Calculated properties

PbSi₃C₃Sn, point defect Sn_Pb× in a sheet, 32-atom host supercell, chemical potentials taken from the elemental phases | DFT (PBE) (remark: doubtful: it includes the strain energy of another functional's geometry) | formation energy E_f: -0.31 eV
CuAu-ordered GaAlN₂, point defect V_N×, 32-atom host supercell, chemical potentials taken from the elemental phases | PET-OMat-S (machine-learned potential) | formation energy E_f: 3.47 eV
ZrTa₅C₆ (P3̄m1), point defect V_Zr×, 48-atom host supercell, chemical potentials taken from the elemental phases | DFT (r2SCAN) | formation energy E_f: 5.79 eV
Ga₄C₃ (R3̄m), point defect V_C× (4-fold site), C-rich limit, 28-atom supercell | AM05 (remark: doubtful: it includes the strain energy of another functional's geometry) | formation energy E_f: 0.76 eV